Simulation summary

H2Se adsorbed on α-cristobalite SiO2(101) with 2.4 OSiMe3 and 2.4 OH per nm² (coverage 0.61 per nm², intact) was studied in r²SCAN+rVV10 (remark: not checked against measurements; one of several forms of this termination), where its adsorption energy (negative if bound) equals -0.44 eV.
Within RPA@PBEsol//r²SCAN+rVV10, AlMe2Cl adsorbed on bare Si(100), with buckled dimers (p(2×2)) (adsorbed as the whole molecule, 0.85 per square nanometre) (remark: not checked against measurements; partly dissociated, with a bond stretched by over 18%; counts from the monomer, though the vapour can be largely dimers; at best metastable, as a reacted form is lower in r2SCAN+rVV10) is found to have an adsorption energy (negative if bound) of -1.75 eV.
Within RPA+rSE@PBEsol//r²SCAN+rVV10, HfCl4 on bare alpha-Al2O3(0001) (adsorbed as the whole molecule, 0.73 per square nanometre) (remark: not checked against measurements; at best metastable, as a reacted form is lower in r2SCAN+rVV10) is found to have an adsorption energy (negative if bound) of -4.35 eV.
MeOH adsorbed on hydroxylated monoclinic HfO2(-111), with 2.3 terminal OH and 2.3 bridging OH per nm² (adsorbed as the whole molecule, 0.76 per square nanometre) was studied in HSE06-D3//r²SCAN+rVV10 (remark: not checked against measurements), where its adsorption energy (negative if bound) equals -1.39 eV.